Simulation summary

NbTi2Si3C6 (#156), neutral vacancy on the silicon sublattice (V_Si) (site 2 of 3), 48-atom cell
functional: r2SCAN+SOC
N(E) within ~0.4 eV of EF: 0.125 states/eV per atom

In7AsSb6 (R3m)
functional: HSE06 hybrid DFT
N(E) within ~0.4 eV of EF: 0.055 states/eV per atom